Computed values

r²SCAN with HSE06's shift run on a-Si–B–Ti–O (26.1 at.% Si, 6.2 at.% B, 2.1 at.% Ti and 65.6 at.% O) (remark: a learned potential made the glass) finished: n (λ = 633 nm) = 1.475
r²SCAN with HSE06's shift run on a-Ga–Sn–O (21.4 at.% Ga, 15.5 at.% Sn and 63.1 at.% O) (remark: a learned potential made the glass) finished: n (λ = 633 nm) = 1.982
r²SCAN with HSE06's shift run on a-Zn–Hf–Sn–O (32.7 at.% Zn, 6.6 at.% Hf, 4.9 at.% Sn and 55.8 at.% O) (remark: a learned potential made the glass) finished: n (λ = 633 nm) = 2.046